1. rock salt TaC, -0.8% biaxial strain parallel to (001): LDA (remark: without LO-TO splitting) highest zone-center phonon frequency 598 cm⁻¹